Calculated properties

With PBEsol on r2SCAN geometries, we obtain for dissolved In in Ni3Si [Pm-3m] (rich limits set by the pure elements or spontaneous vacancies, ignoring other compounds) (remark: the same calculation in r2SCAN missed its lab check; this route is in doubt) an activation energy for Ni-vacancy-mediated diffusion at equilibrium under Ni-rich conditions, referenced to the most stable site of 4.28 eV and an activation energy for Ni-vacancy-mediated diffusion at equilibrium under Si-rich conditions, referenced to the most stable site of 1.74 eV.